Computed values

At the r²SCAN level, the (10-11) surface of hexagonal Ca1 Mg3 (#194) (11.8 Å thick layer) shows a work function of 3.52 eV.
According to r²SCAN, the (110) surface of tetragonal Pd2 Sc1 Ti1 (#123) (6.7 Å thick layer) has a work function of 3.77 eV.
At the PBEsol level, the (100) surface of tetragonal Mg1 Mn1 Pd6 (#107) (7.8 Å thick layer) shows a work function of 4.74 eV.
At the HSE06 level, a (010) film of Ir2 Mn1 Te6 (~8 Å thick, indexed on the ordered crystal's axes, outermost Ir replaced by Nb) shows a work function of 4.90 eV.
At the r²SCAN level, the (100) surface of tetragonal Co3 Si1 (#139) (5.3 Å thick layer) (remark: doubtful) shows a work function of 4.46 eV.
At the MS1 level, the (101) surface of tetragonal Al1 Mn1 (#141) (13.2 Å thick layer) shows a work function of 3.98 eV.
According to r²SCAN, the (010) surface of monoclinic Co3 Ni6 Pd1 (#11) (7.0 Å thick layer) has a work function of 4.69 eV.
According to HSE06, the (110) surface of tetragonal Mg2 Nb1 Pd3 (#123) (10.3 Å thick layer) has a work function of 4.04 eV.
At the r2SCAN+D3(BJ) level, the (110) surface of orthorhombic Al4 Ba1 Ga2 (#65) (8.6 Å thick layer) shows a work function of 3.92 eV.
According to r2SCAN+D3(BJ)-ATM, the (101) surface of Au2In (I4/mcm) (9.1 Å film) has a work function of 4.57 eV.
At the HSE03 level, the (10-10) surface of Ti4Ru (R-3m) (5.1 Å film) shows a work function of 3.37 eV.
According to TM, the (10-10) surface of trigonal Al3 Ni2 Pt1 (#164) (10.8 Å thick layer) has a work function of 4.62 eV.
At the r²SCAN level, the (100) surface of tetragonal Fe1 Pd1 Si2 Y1 (#119) (7.9 Å thick layer) (remark: doubtful) shows a work function of 4.21 eV.
According to r2SCAN+SOC, the (100) surface of CaBe2Ge2-type SrPd2Sb2 (13.9 Å thick layer) has a work function of 4.07 eV.
At the r2SCAN+rVV10 level, a sheet of monoclinic Mo1 Nb1 Se2 Te2 (#8) (2 layers thick) (remark: doubtful) shows a work function of 5.11 eV.
According to PBEsol, the (10-10) surface of trigonal Ag2 Ga2 Mg1 Sr1 (#164) (11.6 Å thick layer) has a work function of 4.21 eV.
At the HSE06 level, the (010) surface of monoclinic Bi3 Sb1 Te6 (#11) (6.5 Å thick layer) (remark: doubtful: the run may have ended in a false, metastable or unconverged electronic or spin state) shows a work function of 4.16 eV.
At the HSEsol level, the (101) surface of Sr2Cu (I4/mcm) (5.1 Å film) shows a work function of 2.47 eV.
At the r²SCAN level, the (110) surface of orthorhombic Ca1 In4 Ni1 (#63) (8.5 Å thick layer) shows a work function of 3.70 eV.
According to PBEsol, the (11-20) surface of hexagonal Co1 Ni1 Ru2 (#187) (5.2 Å thick layer) has a work function of 4.50 eV.
According to r²SCAN, the (100) surface of orthorhombic Al1 Mg2 Pd5 (#55) (5.4 Å thick layer) has a work function of 3.97 eV.
According to HSE06, the (001) surface of monoclinic Mo8 Nb2 W1 (#12) (6.8 Å thick layer) has a work function of 3.55 eV.
At the LDA level, the (111) surface of cubic As1 Ni2 (#225) (9.3 Å thick layer) shows a work function of 4.88 eV.
At the optB88-vdW level, a (110) film of In1 Sr4 Zn1 (thickness t ≈ 8 Å) shows a work function of 2.95 eV.
At the PBEsol level, the (001) surface of TaNb11 (Immm) (14.8 Å film) shows a work function of 3.66 eV.
At the HSE06 level, the (100) surface of V8Ir (I4/mmm) (4.4 Å film) shows a work function of 3.61 eV.
At the BEEF-vdW level, the (0001) surface of rhombohedral Cu3 Mg1 Ni2 (#166) (6.3 Å thick layer) shows a work function of 4.44 eV.
At the r2SCAN+SOC level, the (100) surface of orthorhombic Ta1 Ti1 (#65) (6.9 Å thick layer) (remark: doubtful: the cells may differ in a second way, such as a distortion that only some of them made, so their differences needn't come from the stated change) shows a work function of 4.77 eV.
At the HSE06 level, the (110) surface of tetragonal Pt1 Ru2 Ti3 (#123) (8.8 Å thick layer) shows a work function of 4.49 eV.
At the r²SCAN level, the (010) surface of orthorhombic Co1 Ta5 (#65) (19.9 Å thick layer) shows a work function of 4.67 eV.
At the r2SCAN+SOC level, the (110) surface of LaHfRh2 (P4/mmm) (6.9 Å film) shows a work function of 3.24 eV.
According to PBEsol, a (0001) film of Ca3 Mg4 Y2 (~10 Å thick, indexed on the ordered crystal's axes, outermost Ca replaced by Sr) has a work function of 2.25 eV.